Simulation summary

We ran B3LYP-D4/C-PCM on the first transition state in the aqueous cleavage of the Si-Ge bond of Si(OSiH3)(GeH3)2-GeH3 (a cluster model of SiGe under its native oxide) by HF2⁻ (3 further explicit waters, etchant at 1 mol/L, associative path; at this point: Si-F forms and 2 H transfers) and found that its Si-Ge distance (bond to the leaving group) is 2.389 Å, its magnitude of the imaginary frequency is 274 cm-1, its Si-F distance (forming bond) is 2.591 Å and its angle between the forming bond and the bond to the leaving group is 78 degrees.